First-principles data

Crystal; Space group; Theory; Result
NaLi2PSe4; I-42m; DFT (r2SCAN); "hole mass (in the ab plane) 2.2 m_e; hole mass (along c) 1.3 m_e"
RbCuZnSe2; Cmme; r2SCAN+rVV10; "hole mass (along a) 0.80 m_e; hole mass (along b) 1.7 m_e; hole mass (along c) 4.8 m_e"
C8H12N2O8Zn; P21/c; r2SCAN+rVV10; "hole mass (along b) 8.9 m_e; hole mass (at 4° from c) 12 m_e"
YScS3; Pnma; DFT (r2SCAN); "hole mass (along b) 0.29 m_e; hole mass (along c) 1.4 m_e; hole mass (along a) 2.0 m_e"